r2SCAN+rVV10 predicts that a single Cu adatom on Al(111) with Sn in a quarter of its top layer (remark: this method missed its lab check on metal adatoms; the adatom is metastable, as it's lower once it enters or rearranges the surface; the added element's arrangement is assumed) has an E_b of the adatom relative to the free atom (negative = bound) of -3.347 eV.
r2SCAN+rVV10 gives the band of the antisymmetric deformation of CH3 bonded to Si (mixed with the umbrella of CH3 bonded to N; antisymmetric deformation of CH3 bonded to N; 5 modes per cell) at the reacting site after the step SiMe2(NMe2)2 → SiMe2(NMe2)* + NMe2* on clean α-Al₂O₃(0001) surface (simulation cell of 1.4 nm²) (remark: other bonds also changed, which the equation doesn't show; the product may have lower forms) a contribution of the assigned motion to the band of 63 %.
r2SCAN gives an O atom (bonded to 2 Ga and 1 Zn; 3.84 Å from the defect) at an O vacancy (charge 0; the missing O was bonded to 1 In and 2 Ga; nearest metals Ga at 1.8 Å, In at 1.8 Å, Ga at 2.8 Å, Ga at 3.3 Å and Zn at 3.3 Å) in amorphous oxide with a metal composition of In:Ga:Zn = 1:3:2 (remark: such values missed their lab check; a learned potential made the glass) a ¹⁷O C_Q of 5.28 MHz and an EFG asymmetry parameter η of 0.19.
r2SCAN+rVV10 gives wurtzite AlN with Zn replacing Al at the 180° domain wall on (101̄0) (zigzag IDB* wall, defect charge q = -1, A_wall = 185 Å² per defect) a shortest bond length of Zn at its most favourable position at the domain wall of 1.98 Å, a Bader charge on Zn at the lowest-energy domain-wall site of 1.09 e, a smallest Zn bond length, lower-energy domain of 2.01 Å and a net Bader charge of Zn in the lower-energy domain of 1.09 e.
DD-r2SCAN gives gallium-site manganese next to gallium-site silicon (MnGa–SiGa) in wurtzite GaN (lowest formation energy configuration for each q) (remark: the pair may not be bound; not checked against measurements) a minimum principal component of the elastic dipole tensor, charge state +2, Fermi level at the valence band maximum (positive for expansion) of -12.5 eV, an intermediate principal value of the elastic dipole tensor (positive = expansive) for charge state +2, Fermi level at the VBM of -5.5 eV and a highest principal component of the elastic dipole tensor, P_max (charge state +2, Fermi level at the valence band maximum, positive for expansion of the host) of 1.3 eV.
ωB97X-D3(BJ) predicts that the TS of the ligand exchange W(CH₃)₃F₃(g) + Al(CH₃)₃(g) → W(CH₃)₄F₂(g) + Al(CH₃)₂F(g) (spin multiplicity 1, reaction step 1/2) has a distance between the W and F atoms whose bond is broken in the reaction of 2.03 Å, a Mayer bond order of the reaction's scissile W–F bond of 0.50, a distance between the Al and C atoms whose bond is broken in the reaction of 2.01 Å, a Mayer bond order of the reaction's scissile Al–C bond of 0.83, a r(W–C) for the bond made in the reaction of 3.08 Å and a tungsten-carbon bond order from Mayer analysis for the bond that the reaction forms of 0.28.
r2SCAN+rVV10 predicts that the reaction Si-O + CH3OH → Si-OCH3 + H-O of one molecule with one Si-O bond in Si₃₂C₁₆O₄₈H₃₂ supercell representing OSG (SiCOH) with one CH₂ bridge per three oxygen bridges (breaking one 1.63 Å bond, chosen for its low saddle-point energy, between an attacked Si with 4 O ligands and a leaving O linking 2 Si at an angle of 134°) (remark: not checked against measurements; the glass is a bond-switching model) has an energy of the pre-reaction complex relative to the gas-phase molecule and the bare glass of -0.59 eV.
ωB97M-V/SMD//B3LYP-D4 predicts that wet-chemical oxidation of the Si-Si bond in the SiGe model cluster SiF₃-Si(GeH₃)₃ by aqueous peracetic acid (with 3 extra water molecules treated explicitly, 1 mol L⁻¹ etchant, oxidation via a multistep mechanism) (remark: this method missed its lab check) has an overall free-energy barrier ΔG‡ (25 °C, largest climb from the reactants or any earlier minimum) of 48.1 kJ mol⁻¹, a log10 of the pseudo-first-order Eyring rate constant per bond in s⁻¹ at 25 °C and 1 mol/L etchant of 4.4 and an Eyring log(k_2/M⁻¹ s⁻¹) per bond at 25 °C and infinite dilution of 4.4.
rev-vdW-DF2 predicts that Sc(MeCp)3 adsorbed on Al/Sc-terminated Al3Sc(111) precovered with 2.0 (MeCp) per nm² (A = 2.03 nm²) (remark: the surface itself rearranges) has a net QTAIM charge on the adsorbate of -0.17 e, a work function change upon adsorption, ΔΦ of -0.69 eV and a maximum harmonic vibrational wavenumber of the adsorbate of 3199 cm^-1.
r2SCAN gives the (010) surface of HfO2 [Pca21] (polar orthorhombic structure, axes b < c < a, 20.1 Å slab, with a stepped cut in a cell of 5.24 × 10.10 Å, for the O atom 0.39 Å below the outermost atom) a Bader effective charge Q of -1.24 e and a nearest O–Hf separation of 1.956 Å.
rev-vdW-DF2 predicts that Co(CO)4 adsorbed on Al/Co-terminated CoAl(110) precovered with 14.3 Al per nm² (0.91 nm² cell) has a net QTAIM charge on the adsorbate of -0.74 e, a work function change upon adsorption, ΔΦ of 0.75 eV and a maximum harmonic vibrational wavenumber of the adsorbate of 2060 cm^-1.
r2SCAN+rVV10 predicts that the reaction Ga* + 3 F* + 3 HI(g) → GaI3(g) + 3 HF(g) at the added Ga atom (originally bonded to 6 F) on GaF₃(011̄2) with a single extra GaF₃ formula unit (cell area 2.01 nm²) (remark: this method missed its lab check on which materials etch) has a net reaction energy per atom removed of 1.27 eV.
a collision-limit estimate on ωB97M(2)//PBE0-D3(BJ) predicts that the gas-phase reaction GaMe2(GeH3) → GaMe2 + GeH3 (remark: not checked against measurements) has an upper-bound log10 k(p→∞) at 200 °C, with k in s⁻¹ of -13.9, an upper-bound log10 k(p→∞) at 300 °C, with k in s⁻¹ of -8.5 and an upper-bound log10 k(p→∞) at 400 °C, with k in s⁻¹ of -4.6.
rev-vdW-DF2 predicts that the reaction CH3NCH2* → CH3NCH* + H* on Al-terminated Ni2Al3(10-11) has a stretched C-H bond length in the TS geometry (bond breaking) of 1.61 Å, a ν‡ (magnitude of the imaginary frequency, fixed slab) of 701 cm^-1, a net QTAIM charge on the adsorbate in the transition state of -1.56 e and a ZPVE correction to the forward barrier height of -0.16 eV.
PBE0-D3(BJ)//ωB97X-D3(BJ) gives the reactant complex of the gas-phase ligand exchange Ir(EtCp)(CO)2 + AlH3 → IrH(CO)2 + AlH2(EtCp) (singlet state) (remark: not checked against measurements) a ΔH(298 K) relative to separated reactants of -88.5 kJ mol⁻¹.
r2SCAN ΔSCF predicts that tin-site yttrium next to a hydrogen interstitial defect (Y_{Sn}–Hᵢ) in tetragonal OSn (charge 0, atom: O with 3 Sn at 2.20 to 2.25 Å and 1 Y at 2.22 Å, 2.2 Å from the defect) (remark: such values missed their lab check) has a binding-energy shift of the O 1s photoemission peak from its position in the defect-free material of 0.04 eV, an O 1s BE shift due to initial-state effects, relative to the perfect lattice of -0.11 eV and a final-state contribution to the O 1s core-level shift relative to the perfect crystal of 0.15 eV.